Computed values

When Cu2O11V4 [C2/m, no. 12] (element: Cu, temperature: 600, vacancies: 4) is calculated with PET-MAD corrected by r2SCAN+U, by classical dynamics, the log₁₀ Cu-ion conductivity (or upper bound) at 600 K with 4% Cu vacancies from MD with a DFT-corrected potential is -1.58 S/cm and the activation energy for Cu diffusion with 4% Cu vacancies from MD with a DFT-corrected potential is 0.10 eV.